First-principles data

| Crystal | Symmetry | Case | Functional | Remark | Result |
|---|---|---|---|---|---|
| cubic Rh₃HfB | Pm3̄m | (1 1 0) facet | r2SCAN | - | surface energy 2.35 J/m2 |
| cubic AlZr₃C | Pm3̄m | - | r2SCAN | - | density 5.63 g/cm³; energy above competing phases 79 meV/atom; cohesive energy 6.26 eV/atom; states at Fermi level 0.41 per eV per atom |
| Tl3O4 | Fd-3m | - | PBEsol | - | density 10.02 g/cm³; energy above competing phases 18 meV/atom; states at Fermi level 0.24 per eV per atom |
| rhombohedral indium gallium zinc oxide (ZnInGaO₄) | R3m | - | r2SCAN | - | magnetic moment 0.00 μB/atom |
| ScRhH3 | Pm-3m | - | r2SCAN | - | magnetic moment 0.00 μB/atom |
| tetragonal GaZn₂CuS₄ | I4̄2m | - | Boltzmann equation in the hybrid HSE06 | - | share of the lattice thermal conductivity that is tunnelling between modes at 300 K by the Boltzmann equation in HSE06 1.35 %; ratio of the best direction's lattice thermal conductivity to the worst's at 300 K by the Boltzmann equation in HSE06 1.08; lattice thermal conductivity in its worst direction at 300 K by the Boltzmann equation in HSE06 14.40 W/(m K); mean width of the phonons, as a share of their frequency, at 300 K by the Boltzmann equation in HSE06 2.61 %; mean lattice thermal conductivity in HSE06 at 300 K 14.8 W/(m K) |
| cubic calcium scandate (CaSc₂O₄) | Fd3̄m | - | r2SCAN | - | formation energy -3.67 eV/atom |
| orthorhombic AlCuTa | Amm2 | - | r2SCAN, for the best-conducting or the mean polarisation | above a zero of ε1 at 3.14 eV that is too damped to count | energy of the lowest plasmon for the best-conducting or the mean polarisation 18.62 eV |
| tetragonal CrBa₃O₅ | I4/mcm | - | the spin-polarised Bethe-Salpeter equation (on G0W0's levels from HSE06) | - | energy of the lowest d-d exciton by the Bethe-Salpeter equation 0.90 eV |
| LiHfON | I41md | - | r2SCAN | - | formation energy -2.37 eV/atom |
| triclinic CuY₃O₆ | P1̄ | (1 1̄ 0) facet | r2SCAN+U | - | ionization potential 6.15 eV |
| rhombohedral In₄HgP₄S | R3m | - | HSE06 | - | calculated least direct gap 1.13 eV; calculated band gap with spin-orbit coupling 1.08 eV; density 5.26 g/cm³; energy above competing phases 6 meV/atom |
| Ta3Nb2 | I4/mmm | - | r2SCAN, from the optical spectrum | - | plasma energy of the free electrons 8.45 eV |
| triclinic VTa₄MgO₁₂ | P1 | temperature: 300 | Boltzmann equation in the hybrid HSE06 | - | mean width of the phonons, as a share of their frequency, at 300 K by the Boltzmann equation in HSE06 1.90 %; share of the lattice thermal conductivity that is tunnelling between modes at 300 K by the Boltzmann equation in HSE06 5.03 % |
| ZnIn2SnO6 | R3 | - | Boltzmann equation in r2SCAN | - | share of the lattice thermal conductivity that is tunnelling between modes at 300 K by the Boltzmann equation in r2SCAN 4.28 %; ratio of the best direction's lattice thermal conductivity to the worst's at 300 K by the Boltzmann equation in r2SCAN 1.05; lattice thermal conductivity in its worst direction at 300 K by the Boltzmann equation in r2SCAN 6.77 W/(m K); mean width of the phonons, as a share of their frequency, at 300 K by the Boltzmann equation in r2SCAN 2.08 %; mean lattice thermal conductivity at 300 K by the Boltzmann equation in r2SCAN 6.99 W/(m K); mean lattice thermal conductivity in r2SCAN at 300 K in grains of 20 nm 2.62 W/(m K) |
| monoclinic In₅Mg₇ | C2/m | - | r2SCAN | - | magnetic moment 0.00 μB/atom |
| rhombohedral Sn₂Te₃ | R3̄m | - | Boltzmann equation in r2SCAN+rVV10 | - | share of the lattice thermal conductivity that is tunnelling between modes at 300 K by the Boltzmann equation in r2SCAN 4.22 %; mean width of the phonons, as a share of their frequency, at 300 K by the Boltzmann equation in r2SCAN 1.95 % |
| Li2MnF6 | P42/mnm | - | r2SCAN+U | without scattering by spins | lattice thermal conductivity along a at 300 K by the Boltzmann equation in r2SCAN+U 3.71 W/(m K); lattice thermal conductivity along b at 300 K by the Boltzmann equation in r2SCAN+U 3.71 W/(m K); lattice thermal conductivity along c at 300 K by the Boltzmann equation in r2SCAN+U 2.91 W/(m K); lattice thermal conductivity in its best direction at 300 K by the Boltzmann equation in r2SCAN+U 3.71 W/(m K); mean lattice thermal conductivity with one isotope of each element at 300 K by the Boltzmann equation in r2SCAN+U 3.45 W/(m K) |
| grattarolaite (Fe₃O₇P) | R3m | - | HSE06 | - | free path beyond which half of the heat is carried at 300 K by the Boltzmann equation in HSE06 25.3 nm; share of the heat-carrying phonons' scattering that is by four-phonon collisions at 300 K by the Boltzmann equation in HSE06 23.7 % |
| orthorhombic Al₆Fe | Cmcm | (1 0 0) facet, non-spin-polarized | r2SCAN | - | surface energy 1.30 J/m2 |
| orthorhombic PbHgNa₂ | Cmcm | - | r2SCAN+rVV10 | - | density 6.76 g/cm³; energy above competing phases 23 meV/atom; cohesive energy 1.75 eV/atom; states at Fermi level 0.24 per eV per atom |
| cubic ordered In₀.₇₅Al₀.₂₅P | P4̄3m | - | HSE06 | - | lattice thermal conductivity in its best direction at 300 K by the Boltzmann equation in HSE06 41.15 W/(m K) |
| Cu2AlSe3 | Cc | - | r2SCAN | without scattering by electrons; metallic, and in good metals electrons carry most of the heat; the lattice part leaves out scattering by electrons, so may be too high | lattice thermal conductivity along a at 300 K by the Boltzmann equation in r2SCAN 8.14 W/(m K); lattice thermal conductivity along b at 300 K by the Boltzmann equation in r2SCAN 7.66 W/(m K); lattice thermal conductivity along c at 300 K by the Boltzmann equation in r2SCAN 8.63 W/(m K); mean lattice thermal conductivity with one isotope of each element at 300 K by the Boltzmann equation in r2SCAN 8.16 W/(m K); lattice thermal conductivity in its best direction at 300 K by the Boltzmann equation in r2SCAN 8.69 W/(m K) |
| B27 hafnium monoboride | - | (1 0 2) facet | PBEsol | - | surface energy 2.67 J/m2 |